BEEF-vdW run on CsLiZrF6 (P312), (11-20) surface, 8.2 Å film finished: electron affinity = 2.91 eV
HSE12s run on Li2HfCl6 (lithium hexachlorohafnate), S(Cl) in a sheet, sublattice concentration 1/24 finished: electron affinity = 5.97 eV